Formula	Symmetry	System	Functional	Remark	Computed energy band gap [eV]	measured
SrTa2O6	P-31m	(11-20) surface, 10.6 Å film	HSE06 hybrid DFT	-	5.9	bulk SrTa2O6 (phase not stated): band gap 4.4 eV (powder)
Ni$_6$Ir$_2$Mn (001)	P-1	5.4 Å film	PBEsol+DMFT	not the ground state	0.0	-
PbMgS$_2$ (100)	C2/m	14.0 Å film	r2SCAN meta-GGA	-	1.5	-
CuTa$_5$ (110)	C2/m	12.8 Å film	HSE12s	-	0.0	-
TiCoScSi$_2$	C2/m	-	HSE06 hybrid DFT	-	0.0	-
InZnPtZr	F-43m	-	GAM	-	0.0	-
Y2Ag	P-62m	-	rMS-RPBEl	-	0.0	-
IrZrHf$_2$N (110)	Cmcm	6.2 Å film	HSE06 hybrid DFT	-	0.0	-